Computed values

At the G0W0@ωB97X-D3(BJ)//ωB97X-D3(BJ) level, gaseous TeCl(OEt) (name: chloro(ethoxo)tellurium) shows a binding energy of occupied level 1 counted down from the HOMO, degenerate levels counted once of 8.4 eV.
At the DD-RSH-CAM level, Be on Zn's site in MgZnO2 in Pmc21 (an ordered alloy) shows a distance between Be and its nearest neighbor O in the +2 charge state of 1.58 angstrom, a displacement of Be from the lattice site in charge state +2 of 0.29 angstrom, a distance between Be and its nearest neighbor O in the +1 charge state of 1.59 angstrom, a displacement of Be from the lattice site in charge state +1 of 0.57 angstrom, a distance between Be and its nearest neighbor O in the 0 charge state of 1.71 angstrom and a displacement of Be from the lattice site in charge state 0 of 0.04 angstrom.
At the r2SCAN ΔSCF on r2SCAN+rVV10 geometries level, a Cl atom (bonded to Ti, and to Hf of the surface; one of 2 alike) of intact adsorbed TiCl4 on fluorinated m-HfO2(001) with 7.6 bridging F/nm² (adsorbed at a surface density of 0.95 × 10¹⁴ per cm²) (remark: its lab check passed, but had no case like this; one of several forms of this termination; the surface is metastable, as it has a lower form) shows a Cl 2p3/2 core-level binding energy (CLBE, from the surface's pre-adsorption vacuum level, aligned to one measured peak) of 204.58 eV.
According to r2SCAN+rVV10, a wurtzite-structured ZnO(0001) thin film with titanium (0001) top and bottom electrodes shorted together (8 cation planes thick, hcp Ti strained to fit the film, single domain, at the interface that the polarization points away from) (remark: not checked against measurements; an electrode reconstructed; an interface reacted) has a vertical distance between the outermost film cations and the electrode's surface plane of 2.77 angstrom, an intralayer buckling of the electrode's 1st layer of 1.25 angstrom, an areal charge density σ of the nearer electrode half from Bader analysis of 16.54 e/nm², an average Bader charge of the film's outermost O atoms of -1.36 e and a maximum height of the film's O atoms above its outermost cation plane of 4.06 angstrom.
At the r²SCAN level, Pbcn HfO2 with 3.12% of the O sites vacant (uncompensated) (Hf32O62 supercell in its lowest-energy orientation, clamped to the +2% biaxially strained (111) plane of the polar phase) (remark: not checked against measurements) shows a shortest edge length of the pseudo-cubic unit cell of 5.000 angstrom, a pseudocubic lattice parameter bpc, with apc ≤ bpc ≤ cpc of 5.184 angstrom and a longest pseudocubic lattice constant of 5.547 angstrom.
At the ωB97X-D3(BJ) level, the reactant complex of the gas-phase protolysis W(CH3O)3Cl2 + CH3OH → W(CH3O)4Cl + HCl (doublet) shows a length of the W–Cl bond that is cleaved in the reaction of 2.36 angstrom, a W-Cl Mayer bond order (bond broken by the reaction) of 0.92, a length of the H–O bond that is cleaved in the reaction of 0.97 angstrom, a H-O Mayer bond order (bond broken by the reaction) of 0.92, a r_W–O (bond formed during the reaction) of 2.28 angstrom and a Mayer bond order of the new W–O bond made by the reaction of 0.33.
According to detailed balance with unit sticking on optB88-vdW//rev-vdW-DF2, AlH2I adsorbed on Al-terminated D023-ZrAl3(110) (remark: the same calculation in rev-vdW-DF2 missed its lab check on binding energies) has a log10(k_des/s⁻¹) at 200 °C of -5.9, a log10(k_des/s⁻¹) at 300 °C of -1.9 and a log10(k_des/s⁻¹) at 400 °C of 0.9.
At the transition-state theory on RPBE//r2SCAN+rVV10 level, the reaction O-H* + SiHCl3 → O-SiHCl2* + HCl (first ligand exchange) on amorphous InGaZnO4 with 6.9 OH per nm² (1.16 nm² cell) (remark: r2SCAN+rVV10 missed its lab check on barriers; a higher saddle may lie on the way; one patch of a glass that a learned potential made) shows a log10 of the reaction rate per free site (s⁻¹) from the gas phase at 1 Torr and 200 °C of -4.4, a log10 of the reaction rate per free site (s⁻¹) from the gas phase at 1 Torr and 300 °C of -3.5 and a log10 of the reaction rate per free site (s⁻¹) from the gas phase at 1 Torr and 400 °C of -2.8.